DFT results

Formula; Symmetry; Case; Functional; Remark; Result
CuAu-ordered In0.5Ga0.5Sb; -; -; PBE; -; ΔH_f -0.13 eV atom⁻¹
hexagonal AlBN2; P-6m2, hexagonal; -; PBE+D3(BJ); doubtful; lattice parameter c 6.846 Å
In2ScGa2AlN6; Cm; +1% uniaxial strain along [001], other dimensions held; MACE-MPA-0 (machine-learned potential); -; "ΔE vs. the undeformed cell 0.858 meV per atom; σ (uniaxial, tension positive) 2.068 GPa"
tetragonal Co3Fe2Ni3; P4mm, tetragonal; uniaxial [110] strain of -2.25%; vdW-DF-cx; -; "mean density of states in a window of roughly ±0.2 eV centred on E_F 0.849 states/eV per atom; spin polarization near the Fermi level -49.00 %; maximum local spin moment 2.679 Bohr magnetons"